DFT results

H interstitial in amorphous Sn-Zn-O (Sn:Zn = 1:1), structure 2, 155 atoms per cell, EF = EC, μ = ½E(H2) by hybrid DFT (HSE06) (remark: a learned potential made the glass; not checked against measurements) -> E_f at the most stable site (q = +1) -1.29 eV